Calculated properties

LAK on r²SCAN geometries predicts that an In atom (neighbours O at 2.09, 2.11, 2.14, 2.17 and 2.21 Å; nearest metal Zn at 3.12 Å; 5.17 Å from the defect) at an O vacancy (charge +1; the missing O was bonded to 1 In, 1 Ga and 1 Zn; nearest metals In at 1.9 Å, Zn at 2.1 Å, Ga at 2.3 Å, In at 3.0 Å and In at 3.4 Å) in am-InGaZnO4 (remark: a learned potential made the glass; it may ionize in a larger cell; this form is never the stable one in HSE06) has a l = 0 component of the spin population in the atom's PAW augmentation sphere of 0.004 electrons, a n_p↑ − n_p↓ within the atomic PAW sphere of 0.001 electrons and a d spin density integrated over the atom's PAW sphere of 0.001 electrons.